Calculated properties

DFT-PBEsol predicts that SnBiAs₃S₇ (Cm) has a mean distance from Bi to its 6 nearest neighbours of 2.839 Å and a mean distance from As to its 6 nearest neighbours of 2.634 Å.
DFT-r2SCAN predicts that Nb₂V₃W₃ (Cmmm) has a volume of 15.4 Å³ per atom.
DFT-HSE06 predicts that a (010) film of Pt5In (about 8 Å thick ({110} on the underlying cubic axes), with Pd for the outermost Pt) has a work function of 4.74 eV.
DFT-r2SCAN predicts that a neutral S vacancy (V_S) (next to 1 La, 2 Na and 3 Sr) in NaSr₂LaS₄ (P2/m) (32-atom host supercell) has a mean outward shift of the defect site's first shell of neighbours of 0.128 Å and a largest shift of a host atom of 0.195 Å.
SevenNet-l3i5 (machine-learned potential) gives a neutral O interstitial in Sc3TaPt12 (P4/mmm) (32-atom cell, from the pure elements) a formation energy of 0.19 eV.
r²SCAN+D3(BJ)-ATM gives a sheet of InSe3 (P1) (1 layer) a cleavage energy of 0.26 J/m².
rVV10 gives Y₂Ni₄SnGe₃ (P4̄m2) a density of states within about 0.4 eV of the Fermi level of 0.580 states/eV per atom.
r²SCAN+rVV10 predicts that ZrFe3Ge2 (P63/mmc) has a density of states within about 0.4 eV of the Fermi level of 0.643 states/eV per atom, a spin polarisation near the Fermi level of -12.24 % and a largest spin moment on one atom of 2.816 μB.
DFT-HSE06 gives a neutral Ga vacancy (V_Ga) (5-fold site) in Ba₂Zn₄Ga₃Ge (C222) (pure-element reservoirs, 30-atom supercell) (remark: doubtful: it includes the strain energy of another functional's geometry) a formation energy of 1.48 eV.
HSEsol predicts that IrGaO₄ (I4₁md) (remark: doubtful: the average over energy may be far from the value at the Fermi level itself, and can even change the other way) has a density of states within about 0.4 eV of the Fermi level of 0.178 states/eV per atom.
SevenNet-0 (machine-learned potential) predicts that a neutral Sn-on-Nb antisite defect (Sn_Nb) (next to 6 Sn and 8 V) in Nb₃V₄Sn₂ (P3̄m1) (pure-element reservoirs, 36-atom supercell) has a formation energy of -0.03 eV.
PBEsol+D3(BJ) predicts that laurionite-type SrHOI(010) (10.5 Å thick film) has an ionization potential of 5.00 eV.
DFT-PBEsol gives a (001)-oriented slab of ScHfAg (~12 Å slab cut parallel to {001} of the tetragonal parent structure, with Y occupying the outermost Sc sites) a mean distance to the nearest neighbour of 2.946 Å, a height between the outermost atoms of 10.51 Å and a distance from a replaced site to the nearest atom of the rest of the film of 3.103 Å.
DFT-r2SCAN predicts that a neutral Al-on-Sc antisite in MgSc2Al9 (P4/mmm) (48-atom cell) has a mean outward shift of the defect site's first shell of neighbours of -0.050 Å and a largest shift of a host atom of 0.067 Å.
DFT-PBEsol gives V₄FeGe₃ (I4/mcm) a formation energy of -0.38 eV per atom.
SG4 gives Si substituting for Al in ScIn2AlN4 (R3m) (1 in 4) a computed widest gap near the Fermi level of 0.930 eV and a computed gap between filled and empty levels of 0.000 eV.